First-principles data

noncrystalline SiO₂ surface with 4.1 OH per 100 Å², etch step (*O)3SiF + PF3(g) → (*O)2SiF2 + *OPF2 (PF3 breaking the Si-O back bond), at the Si atom initially bonded to one F (1.58 Å) and three O (1.60, 1.61, 1.63 Å), 1.63 Å bond cleaved, 1.45 nm² surface cell
functional: r²SCAN+rVV10
remark: not checked against measurements; one patch of a glass that a learned potential made; one site of one small amorphous model; the reference surface relaxed to a lower form; the surface is metastable, as it has a lower form
adsorption energy E_ads before reaction (negative = exothermic): -0.44 eV
reaction energy from separated reactants to product: -1.29 eV